Computed values

When MgGa<sub>2</sub>Te<sub>4</sub> in I-4, #82 is calculated with r2SCAN, the incompressibility is 30 GPa.
When Er8Mn3Mo5O28 in C2 is calculated with r²SCAN+U, the incompressibility is 177 GPa.
We ran PBEsol on Ti6ZnSb in Pm-3 and found that its incompressibility is 124 GPa.
We ran r2SCAN on Cd2GeAs4 in Pnma and found that its incompressibility is 50 GPa.
When Lu<sub>2</sub>CoGa<sub>3</sub> in P-3m1, #164 is calculated with r2SCAN, the incompressibility is 96 GPa.
We ran r2SCAN on AgMgGaSe<sub>3</sub> in C222<sub>1</sub>, #20 and found that its incompressibility is 54 GPa.
We ran r²SCAN+rVV10 on K<sub>2</sub>CdSnO<sub>4</sub> in P2/c, #13 and found that its incompressibility is 100 GPa.
When MgSi in P21/m is calculated with PBEsol, the incompressibility is 63 GPa.
We ran r2SCAN on KRh4Ge6 in I-42m and found that its incompressibility is 127 GPa.
When Ti<sub>2</sub>TaC<sub>2</sub> in C2/m, #12 is calculated with r2SCAN, the incompressibility is 220 GPa.
We ran r2SCAN on V3SiC2 in P63/mmc and found that its incompressibility is 237 GPa.
When AgGePS in Pca2<sub>1</sub>, #29 is calculated with r²SCAN+rVV10, the incompressibility is 66 GPa.
We ran r2SCAN on Mn<sub>4</sub>As<sub>3</sub> in C2/m, #12 and found that its incompressibility is 66 GPa.
When Nb<sub>3</sub>AlB<sub>8</sub> in P6/mmm, #191 is calculated with r2SCAN, the incompressibility is 255 GPa.
We ran r2SCAN on MnPd<sub>3</sub>Ge<sub>2</sub> in P-62m, #189 and found that its incompressibility is 143 GPa.
When Cs<sub>6</sub>InAs<sub>3</sub> in P2<sub>1</sub>/m, #11 is calculated with r2SCAN, the incompressibility is 15 GPa.